DFT results

At the r²SCAN with HSE06 band edges level, orthorhombic Sc2S3 in #70 shows a p type limit above valence band of 0.70 eV and a n type limit below conduction band of -0.72 eV.
According to r²SCAN with HSE06 band edges, MgB2C2 in Cmce has a p type limit above valence band of 0.47 eV and a n type limit below conduction band of -0.31 eV.
According to r²SCAN with HSE06 band edges, trigonal CaSr2O3 in #164 (remark: only lower bounds) has a p type limit above valence band of 0.15 eV and a n type limit below conduction band of -0.19 eV.
At the r²SCAN with HSE06 band edges level, orthorhombic Y3O4Br in #63 shows a p type limit above valence band of 0.65 eV and a n type limit below conduction band of -0.19 eV.
According to r²SCAN with HSE06 band edges, cubic IrPS in #198 has a p type limit above valence band of 0.28 eV and a n type limit below conduction band of -0.09 eV.
According to r²SCAN with HSE06 band edges, half-Heusler YPdBi in F-43m has a p type limit above valence band of -1.57 eV and a n type limit below conduction band of -0.61 eV.
At the r²SCAN+rVV10 with HSE06 band edges level, trigonal Cs2SnN6H12 in #147 (remark: only lower bounds) shows a p type limit above valence band of 1.89 eV.
At the r²SCAN with HSE06 band edges level, monoclinic Au2MgF8 in #14 (remark: only lower bounds) shows a p type limit above valence band of -0.25 eV.
At the r²SCAN with HSE06 band edges level, trigonal Zn2SeS in #156 shows a p type limit above valence band of -0.59 eV and a n type limit below conduction band of 0.03 eV.
According to r²SCAN with HSE06 band edges, monoclinic P2Te2O9 in #9 has a p type limit above valence band of 1.24 eV.
At the r²SCAN+rVV10 with HSE06 band edges level, rhombohedral ScSbSe3 in #160 shows a p type limit above valence band of -0.50 eV and a n type limit below conduction band of 0.94 eV.
According to r²SCAN with HSE06 band edges, rhombohedral Pt2RbS3 in #166 has a p type limit above valence band of -0.09 eV and a n type limit below conduction band of 0.04 eV.
At the r²SCAN with HSE06 band edges level, orthorhombic YF3 in Pnma (remark: only lower bounds) shows a p type limit above valence band of 0.48 eV and a n type limit below conduction band of 1.11 eV.
According to r²SCAN+rVV10 with HSE06 band edges, kesterite SnZnCuAgSe4 (remark: only lower bounds) has a p type limit above valence band of 0.14 eV and a n type limit below conduction band of 0.14 eV.
According to r²SCAN with HSE06 band edges, CaIn2S4 in Cccm has a p type limit above valence band of 0.70 eV and a n type limit below conduction band of 0.52 eV.
At the r²SCAN with HSE06 band edges level, tetragonal TiSrN2 in #129 shows a p type limit above valence band of 0.39 eV and a n type limit below conduction band of -1.39 eV.